CdZn5S3Se3 (Cm); DFT-LDA; mean bond length at the S site for 4-fold coordination: 2.337 Å
Zn4TeSSe2 (Pm); GGA-PBEsol; mean bond length at the S site for 4-fold coordination: 2.373 Å; mean bond length at the Te site for 4-fold coordination: 2.575 Å
LiGaSeS (Cm); GGA-PBEsol; mean bond length at the S site for 4-fold coordination: 2.366 Å; mean bond length at the Se site for 4-fold coordination: 2.464 Å
Cd4SeS2Te (Pmm2); GGA-PBEsol; mean bond length at the S site for 4-fold coordination: 2.547 Å